Computed values

Task: estimate the HSE06@PBE result for rhombohedral Na₂HCl (No. 166) ((0001) biaxial strain, ε_∥ = +3%, ε_⊥ = 0).
Answer: theoretical band gap E_g 4.9 eV

Q: What does DFT-PBEsol give for InGaNSb (P3m1) (-1% biaxial strain in the (0001) plane) (remark: doubtful)?
A: The ⟨v_F⟩ is 4.633 10⁵ m/s and the strain energy E_s is 1.786 meV atom⁻¹.